{"compound": "orthorhombic TiSi2 (titanium disilicide)", "space_group": "Cmcm", "system": "Ge impurity, rich limits set by the pure elements or spontaneous vacancies, ignoring other compounds", "method": "optB86b-vdW on r2SCAN geometries", "remark": "the same calculation in r2SCAN missed its lab check", "Ti-rich equilibrium activation enthalpy of diffusion via V_Si, with its most stable site as the zero of energy [eV]": 0.67, "activation energy for Si-vacancy-mediated diffusion at equilibrium under Si-rich conditions, referenced to the most stable site [eV]": 1.52}